compound & space group & case & method & result & observed \\
\hline
BaNa$_3$KP$_2$ & R3m & - & r2SCAN+rVV10 with independent particles and HSE06's gap & electronic permittivity by independent particles 6.93; spread of the onset of absorption between polarisations 0.01 eV; absorption coefficient at 589 nm 7.39 per μm & - \\
SnHg$_3$F$_6$ & P2$_1$/c & - & r2SCAN with independent particles and HSE06's gap & electronic permittivity by independent particles 3.70; Abbe number 8.0; spread of the onset of absorption between polarisations 0.07 eV; absorption coefficient at 589 nm 0.00 per μm & - \\
Ge$_4$Te$_3$I$_2$ & P-3m1 & - & r2SCAN+D4 with independent particles and r2SCAN+D4's gap & electronic permittivity by independent particles 30.50; spread of the onset of absorption between polarisations 0.61 eV & - \\
MoTaLiO$_6$ & Pbcn & - & r2SCAN with independent particles and G0W0's gap & electronic permittivity by independent particles 4.98; Abbe number 22.1; spread of the onset of absorption between polarisations 0.24 eV; limiting solar efficiency of a film 500 nm thick 0.0 %; absorption coefficient at 285 nm 3.78 per μm & - \\
CuTiLi$_4$P$_3$ & Imm2 & - & an independent-particle absorption spectrum (r2SCAN+rVV10, shifted to HSE06's gap) & electronic permittivity by independent particles 9.15; long-wave birefringence by independent particles 0.111; long-wave refractive index by independent particles 3.03; spread of the onset of absorption between polarisations 0.07 eV; calculated height of the onset of absorption above the band gap 0.43 eV & - \\
Cs2SnF6 & P-3m1 & - & r2SCAN with independent particles and HSE06's gap & electronic permittivity by independent particles 2.22; Abbe number 88.0; spread of the onset of absorption between polarisations 0.15 eV; absorption coefficient at 589 nm 0.00 per μm & - \\
NbNaTe₂ & No. 194 & gap: HSE06, wavelength: 1064, thickness: 500 & r2SCAN+rVV10 with independent particles and HSE06's gap & electronic permittivity by independent particles 13.29 & - \\
Rb$_2$OTe & P321 & - & r2SCAN with independent particles and HSE06's gap & electronic permittivity by independent particles 3.78; Abbe number 10.3; spread of the onset of absorption between polarisations 0.14 eV; limiting solar efficiency of a film 500 nm thick 2.5 %; absorption coefficient at 589 nm 0.00 per μm & - \\
GeTe & I4mm & - & r2SCAN with independent particles and optB86b-vdW's gap & electronic permittivity by independent particles 51.39; spread of the onset of absorption between polarisations 0.33 eV & GeTe (R3m): electronic permittivity 36 (295 K) \\
Cs$_2$PoI$_6$ & Fm-3m & - & r2SCAN+rVV10 with independent particles and r2SCAN+rVV10's gap & electronic permittivity by independent particles 6.14; spread of the onset of absorption between polarisations 0.00 eV & - \\
vacancy-ordered double perovskite Rb$_2$TeCl$_6$ & Fm-3m & - & r2SCAN+rVV10 with independent particles and HSE06's gap & electronic permittivity by independent particles 3.99; Abbe number 11.5; spread of the onset of absorption between polarisations 0.00 eV; limiting solar efficiency of a film 500 nm thick 1.3 %; absorption coefficient at 589 nm 0.00 per μm & - \\
CdCuSbSe$_4$ & I-4 & - & r2SCAN+rVV10 with independent particles and HSE06's gap & electronic permittivity by independent particles 10.52; spread of the onset of absorption between polarisations 0.04 eV; absorption coefficient at 589 nm 31.64 per μm & - \\